Calculated properties

We ran HSE on the point defect Sn_Al (site 2 of 3) in akdalaite (HAl5O8) (substituted fraction x = 1/10) and found that its theoretical widest gap near the Fermi level is 3.884 eV and its theoretical gap between filled and empty levels is 0.000 eV.

We ran rVV10 on Nb substituting for W in 2H-WS2 (P63/mmc) (1 in 8) and found that its substitution energy is -0.8 eV.